r2SCAN gives hexagonal Hf4AuAlC2 (P-6m2, No. 187) a product of resistivity and electron mean free path along the least favourable axis of 30.5 ×10⁻¹⁶ Ω m². r2SCAN gives Sc6Bi2As (P-62m) a product of resistivity and electron mean free path along the least favourable axis of 56.6 ×10⁻¹⁶ Ω m². r2SCAN gives monoclinic HfTi2Ni2Pd2As4 (Pm, No. 6) a product of resistivity and electron mean free path along the least favourable axis of 146 ×10⁻¹⁶ Ω m². r2SCAN predicts that hexagonal AmZn5 (P6/mmm, No. 191) has a product of resistivity and electron mean free path along the least favourable axis of 17.4 ×10⁻¹⁶ Ω m². r2SCAN+rVV10 predicts that monoclinic Mg5InBi4 (C2/m, No. 12) has a product of resistivity and electron mean free path along the least favourable axis of 304 ×10⁻¹⁶ Ω m². r2SCAN gives Ti2V3Al2 (C2/m) a product of resistivity and electron mean free path along the least favourable axis of 44.7 ×10⁻¹⁶ Ω m². r2SCAN predicts that tetragonal MgGaAl2 (P4/mmm, No. 123) has a product of resistivity and electron mean free path along the least favourable axis of 7.66 ×10⁻¹⁶ Ω m². r2SCAN predicts that tetragonal Au4Sb (I4/m, No. 87) has a product of resistivity and electron mean free path along the least favourable axis of 16.1 ×10⁻¹⁶ Ω m². r2SCAN gives TaNbInC (P-6m2) a product of resistivity and electron mean free path along the least favourable axis of 25.7 ×10⁻¹⁶ Ω m². r2SCAN gives RhIr3Al4 (I4/mmm) a product of resistivity and electron mean free path along the least favourable axis of 26.6 ×10⁻¹⁶ Ω m². r2SCAN predicts that Ho7Co4InGe12 (P4/m) has a product of resistivity and electron mean free path along the least favourable axis of 56.8 ×10⁻¹⁶ Ω m². r2SCAN gives orthorhombic Sc3ON2 (Immm, No. 71) a product of resistivity and electron mean free path along the least favourable axis of 15.8 ×10⁻¹⁶ Ω m².